compound & symmetry & method & result \\
\hline
VS$_{2}$ & P$\bar{3}$m1 & LDA (VWN) & near-Fermi-level density of states (DOS, window half-width ≈ 0.2 eV) 0.681 states/eV per atom; average electron speed at the Fermi level 3.453 10⁵ m/s \\
ScPb2SbO6 & Fm-3m & DFT (PBEsol) & calculated band gap E$_{g}$ 2.7 eV \\